First-principles data

[transition-state theory on RPBE with r2SCAN+rVV10's prefactor] isolated Cu_ad on Ru(0001) (biaxial tension, ε = 1.5%) (remark: not checked against measurements): k_hop per path along the easiest direction (T = 25 °C) = 3.2e+10 s⁻¹, k_hop per path along the easiest direction (T = 100 °C) = 7.5e+10 s⁻¹